DFT results

hexagonal ordered Zr2In0.5Ga0.5 (P-6m2, no. 187) was studied in MACE-MPA-0 (machine-learned potential), where its elastic tensor component C44 equals 50.88 GPa and its ω_max(Γ) of the simulation cell equals 197.8 1/cm. Within PET-OMat-S+D3(BJ) (machine-learned potential), ScInGaN3 (P3m1) is found to have an elastic tensor component C44 of 90.72 GPa, a νH of 0.286, a longitudinal wave velocity of the polycrystalline aggregate of 6.911 km s⁻¹, an aggregate shear-wave velocity VS of 3.781 km s⁻¹ and a Debye temperature from elastic constants of 561.8 K. cubic SnNiCuAg (F-43m, no. 216) was studied in PBE, where its elastic tensor component C44 equals 58.76 GPa. rhombohedral SnSb2Se2Te2 (R3m, no. 160) was studied in SevenNet-l3i5+D3(BJ) (machine-learned potential), where its elastic tensor component C44 equals 25.07 GPa and its νH equals 0.328.